Simulation summary

According to PBE+D3, a freestanding sheet of Ge2CO2 (I-4m2) (1 layer) has an energy of cleavage of 0.38 J/m^2.